Computed values

With PBEsol ΔSCF on r2SCAN+rVV10 geometries, we obtain for a surface Co atom (bonded to H and 9 Co; level with the adsorbate-free surface's top heavy atom; one of 2 alike) beside reacted SiH3Cl (split into ClH2Si (on Co) and H (on Co)) on bare Co(0001) (coverage 1.19 per nm²) (remark: its lab check passed, but had no case like this; its calibration, in a metal, may not carry over; other products may be lower; about the mean of a spin-split line) a core-level Co 2p3/2 binding energy (from the Fermi level, calibrated to one measured line) of 778.18 eV.